DFT (r2SCAN) run on tetragonal LiSi8 in I-42m finished: net magnetization = 0.0 μ_B/atom
DFT (r2SCAN) run on orthorhombic barium zinc fluoride (BaZnF4) in Cmc2_1 finished: net magnetization = 0.0 μ_B/atom
DFT (r2SCAN) run on cubic InTi3 in Pm-3m finished: net magnetization = 1.2 μ_B/atom
DFT (r2SCAN) run on trigonal NiP8Zr in P-31c finished: net magnetization = 0.0 μ_B/atom
r2SCAN+rVV10 run on monoclinic NbO6Re in C2 finished: net magnetization = 0.0 μ_B/atom
DFT (r2SCAN) run on Pt4CuAl7 in P-43m finished: net magnetization = 0.0 μ_B/atom
DFT (PBEsol) run on tetragonal P3SZr2 in P4mm finished: net magnetization = 0.0 μ_B/atom
DFT (PBEsol) run on hexagonal ReZn in P-6m2 finished: net magnetization = 0.0 μ_B/atom
r2SCAN+rVV10 run on tetragonal BKNa2P2 in P4_2/mnm finished: net magnetization = 0.0 μ_B/atom
DFT (r2SCAN) run on orthorhombic AcPd in Cmcm finished: net magnetization = 0.0 μ_B/atom
r2SCAN+rVV10 run on cubic Cl6PdSr in F-43m finished: net magnetization = 0.0 μ_B/atom
DFT (LDA) run on cubic InOSc3 in Pm-3m finished: net magnetization = 0.0 μ_B/atom
DFT (r2SCAN) run on tetragonal GaNaO4Zn2 in I-42m finished: net magnetization = 0.0 μ_B/atom
DFT (r2SCAN) run on monoclinic HNa5O8P2 in Pm finished: net magnetization = 0.0 μ_B/atom
r2SCAN+rVV10 run on monoclinic O2SbTl in C2/c finished: net magnetization = 0.0 μ_B/atom
DFT (r2SCAN) run on monoclinic CaHf2S4 in P2/m finished: net magnetization = 0.0 μ_B/atom
DFT (PBEsol) run on cubic Li7Rh in Fm-3m finished: net magnetization = 0.0 μ_B/atom
DFT (r2SCAN) run on vacancy-ordered double perovskite potassium hexabromostannate(IV) in Fm-3m finished: net magnetization = 0.0 μ_B/atom
DFT (r2SCAN) run on tetragonal Pd3Ti in I4/mmm finished: net magnetization = 0.0 μ_B/atom
r2SCAN+rVV10 run on λ-ditantalum pentoxide finished: net magnetization = 0.0 μ_B/atom
optB86b-vdW run on anti-K2NiF4-type Br2K4O finished: net magnetization = 0.0 μ_B/atom
r2SCAN+rVV10 run on trigonal IrPt3Sr4 in P-3m1 finished: net magnetization = 0.0 μ_B/atom
DFT (PBEsol) run on tetragonal Ba2NbO4 in I4/mmm finished: net magnetization = 0.0 μ_B/atom
r2SCAN+rVV10 run on tetragonal AlCuGeSe4 in I-4 finished: net magnetization = 0.0 μ_B/atom